Calculated properties

- Al(CH₃)₃ on Al-terminated Al₃Ta(110) with 8.6 preadsorbed CH₃O per nm², A = 1.4 nm²: rev-vdW-DF2 (remark: an adsorbed state may be short-lived; the layer has a lower arrangement that the search missed) Al–C bond length in the adsorbate 1.97 Å